Computed values

| Formula | Case | Method | Isotropic ¹⁷O hyperfine coupling a [MHz] | Axial ¹⁷O hyperfine coupling b (A∥ = a + 2b) [MHz] | Quadrupole coupling eQVzz/h of ¹⁷O [MHz] | Field-gradient asymmetry η | Net spin on the atom (in its Voronoi cell) [electrons] | Net s spin on the atom (in its PAW sphere) [electrons] |
|---|---|---|---|---|---|---|---|---|
| monoclinic HfO2 | Pb_Hf, charge +1, spin 1/2, about C1 symmetry, nucleus: O with 2 Hf at 2.14 to 2.17 Å and 1 Pb at 2.35 Å, with the most spin | HSE | -43.8 | -118 | -13.6 | 0.15 | 0.801 | 0.011 |